At the HSEsol level, AlZnCd8Ag15Ge7Se32 (P1) shows a crystallographic density D_x of 5.71 g/cm³ and a signed distance to the hull of all other phases (positive above) of 22 meV/atom.

At the r2SCAN level, Ta2AlInLa2O10 (C2/c) shows a crystallographic density D_x of 7.15 g/cm³, a signed distance to the hull of all other phases (positive above) of 76 meV/atom and a cohesive energy of 6.81 eV atom⁻¹.

According to r²SCAN+rVV10, Gd2SiO5 (P21/c) has a crystallographic density D_x of 6.85 g/cm³, a signed distance to the hull of all other phases (positive above) of -44 meV/atom and a cohesive energy of 7.08 eV atom⁻¹. In the lab, it shows a density of 6.71 g/cm³ (Ce-activated scintillator).

According to r²SCAN+rVV10, Ir3La4 (I-43d) has a crystallographic density D_x of 10.56 g/cm³, a signed distance to the hull of all other phases (positive above) of -3 meV/atom, a cohesive energy of 6.39 eV atom⁻¹ and a D(E_F) of 0.66 per eV per atom.

At the r2SCAN level, Ga4Na3KTe8 (P21) shows a crystallographic density D_x of 4.38 g/cm³, a signed distance to the hull of all other phases (positive above) of 16 meV/atom and a cohesive energy of 2.84 eV atom⁻¹.

At the r2SCAN level, Pd2W4O11Te2 (I4/mmm) shows a crystallographic density D_x of 7.41 g/cm³, a signed distance to the hull of all other phases (positive above) of 106 meV/atom, a cohesive energy of 5.79 eV atom⁻¹ and a D(E_F) of 0.25 per eV per atom.

According to r2SCAN, SnGeTe2 (P21/c) has a crystallographic density D_x of 5.83 g/cm³, a signed distance to the hull of all other phases (positive above) of 40 meV/atom and a cohesive energy of 3.05 eV atom⁻¹.

At the r2SCAN level, ZrHf2O6 (P21/c) shows a crystallographic density D_x of 8.64 g/cm³, a signed distance to the hull of all other phases (positive above) of 0 meV/atom and a cohesive energy of 7.72 eV atom⁻¹.

According to r²SCAN+rVV10, NbMo3O11 (P21/m) has a crystallographic density D_x of 4.10 g/cm³, a signed distance to the hull of all other phases (positive above) of 46 meV/atom, a cohesive energy of 6.00 eV atom⁻¹ and a D(E_F) of 0.17 per eV per atom.

According to r2SCAN, Ag4Ti4C3 (R-3m) has a crystallographic density D_x of 7.24 g/cm³, a signed distance to the hull of all other phases (positive above) of 32 meV/atom, a cohesive energy of 5.39 eV atom⁻¹ and a D(E_F) of 0.31 per eV per atom.

At the r2SCAN level, Ca9Ge2S8 (Cm) shows a crystallographic density D_x of 2.82 g/cm³, a signed distance to the hull of all other phases (positive above) of 85 meV/atom and a cohesive energy of 4.71 eV atom⁻¹.

According to r2SCAN, Sc3Ni2Si3 (Cmcm) has a crystallographic density D_x of 4.48 g/cm³, a signed distance to the hull of all other phases (positive above) of -4 meV/atom, a cohesive energy of 5.32 eV atom⁻¹ and a D(E_F) of 0.31 per eV per atom.

At the r2SCAN level, IrRu2TaTiGeSi (Cc) shows a crystallographic density D_x of 11.23 g/cm³ and a cohesive energy of 6.54 eV atom⁻¹.

According to r2SCAN, Al3Sc5 (P63/mcm) has a crystallographic density D_x of 2.89 g/cm³, a signed distance to the hull of all other phases (positive above) of 66 meV/atom, a cohesive energy of 4.20 eV atom⁻¹ and a D(E_F) of 1.23 per eV per atom.

At the r2SCAN level, Tm3Pd3Ga8 (Immm) shows a crystallographic density D_x of 9.34 g/cm³, a signed distance to the hull of all other phases (positive above) of 2 meV/atom and a D(E_F) of 0.30 per eV per atom.

According to r2SCAN, YbPtZnGa (Pnma) has a crystallographic density D_x of 11.42 g/cm³, a signed distance to the hull of all other phases (positive above) of 33 meV/atom, a cohesive energy of 3.83 eV atom⁻¹ and a D(E_F) of 0.79 per eV per atom.